Calculated properties

When interstitial C in monoclinic ZrO2 [P21/c] (charge +1, spin 1/2, about C1 symmetry, nucleus: C with 2 O at 1.40 Å and 2 Zr at 2.34 to 2.39 Å, part of the defect and with the most spin) is calculated with r2SCAN on HSE06 geometries (remark: this charge is never the stable one), the net spin on the atom (in its Voronoi cell) is 0.564 electrons.

We ran r2SCAN on r2SCAN+rVV10 geometries on a surface Hf atom (bonded to 7 O; 1.5 Å below the adsorbate-free surface's top heavy atom) beside intact adsorbed O3 on hydroxylated (1̄11) surface of monoclinic HfO₂ with 2.3 terminal and 2.3 bridging OH groups per nm² (at a coverage of 0.76/nm²) and found that its Bader charge of Hf (ground state) is 2.69 e and its Bader charge of Hf (with the core hole, counting its charge) is 2.82 e.

When the reaction O-H* + MoO2Cl2 → O-MoO2Cl* + HCl at a full inhibitor layer of tris(dimethylamino)(methyl)silane (bound by SiMe(NMe2)3 + H* → SiC5H15N2* + C2H7N; 1.8 per nm²), less one molecule per cell, on amorphous Al2O3 with 7.2 OH per nm² (1.11 nm² cell, gas at 10 Pa) is calculated with transition-state theory on rev-vdW-DF2//r2SCAN+rVV10 (remark: not checked against measurements; one patch of a glass that a learned potential made; other bonds change too; the slab has a lower form; with estimated vibrations), the Arrhenius activation energy of the reaction from the adsorbed state (400 °C) is 0.39 eV, the log10 of the rate constant of the reaction from the adsorbed state in s⁻¹ (400 °C) is 10.3, the log10 of the reverse rate constant in s⁻¹ (400 °C) is 8.6, the Arrhenius activation energy of desorption of the gaseous product (400 °C) is 0.67 eV, the log10 of the rate constant of desorption of the gaseous product in s⁻¹ (400 °C) is 10.6 and the log10 of the reaction probability per collision (400 °C) is 0.0.

When a gain peak (mostly the antisymmetric deformation of CH3 bonded to N) in the infrared difference spectrum (after less before, reacting groups only, field normal to the surface, 20 cm-1 line width) of the step N-H* + SiMe2(NMe2)2 → N-SiMe(NMe2)2* + CH4 on β-Si₃N₄(0001) surface terminated with 6.0 NH₂ and 6.0 NH per nm² (simulation cell of 1.5 nm²) is calculated with r2SCAN+rVV10 (remark: such values missed their lab check in r2SCAN+rVV10; the product may have lower forms), the harmonic wavenumber is 1507 cm-1.

When wurtzite GaN with Li on 12.5% of the cation sites and Nb on 12.5% of the cation sites (stress-free, one quasi-random Ga36Li6Nb6N48 cell) is calculated with r2SCAN (remark: not checked against measurements; the gap is narrow, which makes responses unsure; functionals disagree widely), the electromechanical coupling kt² is 0.4 %.

We ran DD-PBE0 on HSE06 geometries on a phosphorus dopant on an oxygen site (PO) in IGZO [P2/m, no. 10] (Ga and Zn ordered in rows, charge 0, spin 1/2, on the O site with 2 Ga and 2 Zn at a mean 2.03 Å, about Cs symmetry, nucleus: P with 2 Ga at 2.21 Å and 2 Zn at 2.22 to 2.42 Å, part of the defect and with the most spin) (remark: this charge is never the stable one; the isotropic part lacks core polarization) and found that its isotropic ³¹P hyperfine coupling a is 197 MHz and its axial ³¹P hyperfine coupling b (A∥ = a + 2b) is 235 MHz.

When the band of the scissor of SiH2 bonded to C and Ge (one mode per cell) at the reacting site after the step SiH3CH3(g) → SiH2CH3* + H* (at the two atoms of one dimer (bare Ge and bare Ge)) on (001) face of silicon (2×1 structure, rest of the surface covered with H) (simulation cell of 2.4 nm²) is calculated with PBEsol (remark: the product may have lower forms), the harmonic wavenumber is 887 cm-1.

We ran scalar-relativistic MP2 on a pair of neutral He and Ca atoms in vacuum (lowest state found, referenced to the free atoms) (remark: not checked against measurements) and found that its interaction energy (1.2 Å apart) is 9.136 eV, its interaction energy (1.3 Å apart) is 6.355 eV, its interaction energy (1.4 Å apart) is 4.443 eV, its interaction energy (1.5 Å apart) is 3.146 eV, its interaction energy (1.6 Å apart) is 2.275 eV and its interaction energy (1.8 Å apart) is 1.299 eV.